DFT results

Task: estimate the optB88-vdW result for SrRhZnAl2 in I4mm.
Answer: volume 20.3 Å³ per atom

Q: What does PET-OMat-S (machine-learned potential) give for MgTi2O5 in Cmcm?
A: The lowest optical phonon at the zone centre (negative if imaginary) is 84.50 cm⁻¹.